[LDA] In4Ga3As6Sb (space group Cm), Se substituting for As (site 2 of 6), 1 in 18 (remark: doubtful: it includes the strain energy of another functional's geometry): substitution energy E_sub = -0.05 eV
[LDA] Au₂Cu₁₃ intermetallic (space group P1̄, triclinic), point defect Cd_Au, substituted fraction x = 1/4 (remark: doubtful: it includes the strain energy of another functional's geometry): substitution energy E_sub = 0.31 eV
[r²SCAN] Ir₅Sn₇ intermetallic (space group I4mm, tetragonal), point defect Ga_Sn (site 2 of 3), substituted fraction x = 1/21: substitution energy E_sub = 0.01 eV
[GGA-PBEsol] YCo2Ga2 (space group Cmme), Ti substituting for Y, 1 in 6: substitution energy E_sub = 1.65 eV
[HSE06] Y6In2CO (space group Fm-3m), B substituting for O, 1 in 4: substitution energy E_sub = 5.59 eV
[TM] ilmenite NiTiO₃, point defect Mo_Ti, substituted fraction x = 1/8 (remark: not the ground state; doubtful: it includes the strain energy of another functional's geometry): substitution energy E_sub = 4.04 eV
[r2SCAN-L] ordered Sr₀.₁₂₅Ca₀.₈₇₅ (space group Fm3̄m, cubic), point defect K_Sr, substituted fraction x = 1/4 (remark: doubtful: it includes the strain energy of another functional's geometry): substitution energy E_sub = 0.61 eV
[r²SCAN] calcium titanium oxide (CaTi₂O₄) (space group Cmcm, orthorhombic), point defect Sb_Ca, substituted fraction x = 1/6: substitution energy E_sub = 7.39 eV